SCAN gives Ba1 Cl6 Sr2 (space group P-6) ((0001) biaxial strain, ε = -3%) a calculated smallest valence-to-conduction band gap at the same k-point of 5.388 eV. vdW-DF-C09 gives C1 Ca1 Fe1 O2 (space group P4/mmm) a density of electronic states g(E) within roughly 0.2 eV on either side of the Fermi level of 0.382 states/eV per atom, a spin polarisation near the Fermi level of -8.26 % and a maximum spin magnetic moment on a single atom of 1.732 μB. LAK gives Ba2 Cd1 Ge1 O5 (space group Pmm2) (6 GPa) a density of electronic states g(E) within roughly 0.2 eV on either side of the Fermi level of 0.149 states/eV per atom. PBE gives PtNi6CuAl8 (space group Pmmm) (-1% uniaxial strain along [001]) a density of electronic states g(E) within roughly 0.4 eV on either side of the Fermi level of 0.351 states/eV per atom.